formula; case; method; remark; result
gas-phase DEA reaction GaCl2 + e⁻ → GaCl⁻ + Cl; -; ωB97M-V//ωB97X-D3(BJ); not checked against measurements; thermochemical threshold energy at 0 K 1.81 eV
gaseous TiCpH; name: (cyclopentadienyl)hydridotitanium; ωB97M-V//ωB97X-D3(BJ); "a ground state's spin is unsure; more diffuse functions might bind the anion more"; "Ti 3d share of the extra electron's orbital in the relaxed anion 88 %; C 2p share of the extra electron's orbital in the relaxed anion 11 %; root-mean-square radius of the extra electron's orbital in the relaxed anion 1.4 Å"
gas-phase dissociation ZrF4(SMe2) → ZrF4 + Me2S; -; ωB97M-V//ωB97X-D3(BJ); not checked against measurements; bond dissociation energy at 0 K 0.72 eV
one Al atom on a free-standing 1H-MoSe2 sheet with an O impurity on one Se site of the upper surface; adsorption from the upper side, relaxed; r2SCAN+rVV10; -; "Bader charge of Al 1.03 e; Hirshfeld moment of Al 0.01 μB; net spin moment 1 μB; shortest Al-O distance 1.83 Å"
bare TiN(100); "reaction HfCl4 → HfCl3* + Cl* at a full inhibitor layer of butanal (bound by butanal → C4H7O* + ½ H2; 5.6 per nm²), 1.78 nm² cell"; rev-vdW-DF2//r2SCAN+rVV10; "not checked against measurements; other bonds change too"; reaction energy (from the separated reactants to the adsorbed products) -0.90 eV
clean AlN(0001) slab with Al adatoms in 2×2 periodicity; "reaction SiH4(g) → SiH3* + H* (dissociative adsorption; SiH3 goes to the Al adatom and H to the Al rest atom) at an adatom and the nearest rest atom (bare Al and bare Al), cell area 1.00 nm²"; rev-vdW-DF2//r2SCAN+rVV10; "r2SCAN+rVV10 missed its lab check on barriers; other bonds change too; the product isn't quite the equation's"; reverse barrier (from an intermediate) 1.14 eV
germanium; pair made of an interstitial H atom and an interstitial O atom, at the measured lattice, charge +1, atom: O with 1 H at 0.98 Å and 2 Ge at 1.91 Å, part of the defect; PBEsol ΔSCF on r2SCAN geometries; "such values missed their lab check; one k-point can split like atoms by about 0.3 eV"; core-level O 1s binding-energy shift (relative to interstitial O at charge 0) 2.63 eV
amorphous InZnO_x (In/Zn = 1/3); "Zn atom (bonded to 4 O; 3.81 Å from the defect) at an O vacancy holding two H (charge 0; as two H on metals; the missing O was bonded to 2 In and 2 Zn; nearest metals Zn at 1.9 Å, Zn at 2.3 Å, In at 2.4 Å, In at 2.6 Å and Zn at 2.7 Å)"; HSE06 on r2SCAN geometries; "such values missed their lab check; a learned potential made the glass; includes a lasting rearrangement of the glass"; quadrupole coupling C_Q of ⁶⁷Zn 25.3 MHz
H2O2-mediated oxidation of the SiGe model compound Ge(SiH3)(OH)2–H at the Ge–H bond in water; concerted oxidation with 3 additional explicit waters, etchant concentration 1 mol L⁻¹; LC-ωPBE-D3(BJ)/SMD//B3LYP-D4; "this method missed its lab check; B3LYP-D4 and ωB97M-V disagree, so the saddle may be misplaced; ωB97M-V's barriers for Ge and SiGe are far above those from measured etch rates"; "Gibbs energy barrier at 25 °C (largest rise from the reactants or any minimum reached first) 188.4 kJ/mol; log10 of the Eyring rate per bond in s⁻¹ (25 °C, 1 mol/L of etchant) -20.2"
non-crystalline Al2O3 with 7.2 surface OH groups per square nanometer; "Mo(CO)6 adsorbed on a full inhibitor layer of methanesulfonic acid (bound by MeSO3H + OH* → CH3SO3* + H2O; 3.6 per nm²), less one molecule per cell,, surface cell area 1.11 nm²"; transition-state theory on ωB97M-V//r2SCAN+rVV10; "not checked against measurements; one patch of a glass that a learned potential made; the slab has a lower form; with estimated vibrations"; "Arrhenius activation energy of molecular desorption (250 °C) 0.72 eV; log10 of the rate constant of molecular desorption in s⁻¹ (150 °C) 7.8; log10 of the rate constant of molecular desorption in s⁻¹ (250 °C) 9.5; log10 of the rate constant of molecular desorption in s⁻¹ (350 °C) 10.6"
the gas-phase abstraction Ir(MeCp)(chd) + NH2 → Ir(cyclo[CH2CHCHCHCHCH])(MeCp) + NH3; chd: 1,3-cyclohexadiene; ωB97X-D3(BJ); -; "Hirshfeld charge on the Ir in the first product 0.15 e; N-H distance (new bond in the second product) 1.01 Å; N-H Mayer bond order (new bond in the second product) 1.00; Hirshfeld charge on the N in the second product -0.33 e"
Si2N2O glass; one N2 molecule, min.-energy site, 1 cell, d(center–nearest atom) = 2.62 Å in pristine glass, min. contact d(N···O) = 2.55 Å; PBE0-D3(BJ) on r2SCAN+rVV10 geometries; "not checked against measurements; a learned potential made the glass; for the intact gas, which may also react with the glass"; solution energy (from the free gas, negative if bound) 0.19 eV
B2H6 on m-HfO2(-111) bearing 2.3 singly coordinated OH, 2.3 bridging OH and 2.3 molecular H2O per nm²; intact molecule, surface coverage 0.76 nm^-2; rev-vdW-DF2//r2SCAN+rVV10; not checked against measurements; adsorption energy (negative if bound) -0.39 eV
low-density amorphous InGaZnO4 (5.24 g/cm³); "O atom (of a hydroxyl; neighbours In at 2.22 Å (which has 5 O), In at 2.25 Å (6 O), In at 2.30 Å (5 O); H at 0.969 Å; 0.97 Å from the defect) at interstitial H (charge +1; as a hydroxyl; nearest metals In at 2.6 Å, In at 2.7 Å, In at 2.7 Å, Zn at 2.7 Å and Zn at 3.6 Å)"; r2SCAN with half a core hole; "such values missed their lab check; a learned potential made the glass"; "shift of the onset of the O K-edge absorption (relative to the same atom without the defect) 2.38 eV; shift of the centroid of the O K-edge absorption (relative to the same atom without the defect) 1.43 eV"
a free-standing (100) film of 6 cation layers cut from non-polar orthorhombic (Pbcn) ZrO2; indexed on a 5.0 × 5.6 × 5.2 Å cell, at -1.5% biaxial strain, bare; PBEsol on r2SCAN+rVV10 geometries; not checked against measurements; energy of the equally strained crystal that it was cut from relative to the bulk monoclinic (P21/c) phase without strain 161.3 meV per cation
the gas-phase dissociation TaF4(OH) → TaF4 + OH; -; B2GP-PLYP-D3(BJ)//ωB97X-D3(BJ); not checked against measurements; bond dissociation energy at 0 K 5.05 eV